Simulation summary

We ran TM on hexagonal WC [P-6m2] (+4.5% shear strain between [0001] and [11-20]) and found that its electronic density of states near the Fermi level (within about 0.2 eV) is 0.143 states/eV per atom, its strain energy per atom is 21.05 meV atom⁻¹ and its shear stress τ is 14.35 GPa.
When ordered Ga0.6Al0.4Bi [I-4m2] is calculated with DFT (LDA), the electronic density of states near the Fermi level (within about 0.2 eV) is 0.049 states/eV per atom.
When HfMoSi2C4 [P3m1] (under biaxial strain of +2% in the (0001) plane, other dimensions fixed) is calculated with SOGGA11 (remark: doubtful: the average over energy may be far from the value at the Fermi level itself, and can even change the other way), the electronic density of states near the Fermi level (within about 0.2 eV) is 0.329 states/eV per atom.
We ran BEEF-vdW on Ti4ZnCoN2 [Amm2] and found that its electronic density of states near the Fermi level (within about 0.2 eV) is 0.609 states/eV per atom.